Computed values

Within PBEsol, a (110)-oriented surface of tetragonal SrZn2Ag [P4/mmm, tetragonal] (slab thickness = 7.3 Å) is found to have a mean nearest-neighbour (NN) spacing of 2.794 Å, a distance between the top and bottom atomic planes of the slab of 5.795 Å and a minimum atomic pair distance r_min of 2.553 Å.